Calculated properties

crystal & symmetry & functional & net spin moment [μB/atom] \\
\hline
Li2Mo3S4 & P1, no. 1 & DFT-r2SCAN & 0.0 \\
AgNb31N32 & Pm-3m, no. 221 & DFT-r2SCAN & 0.0 \\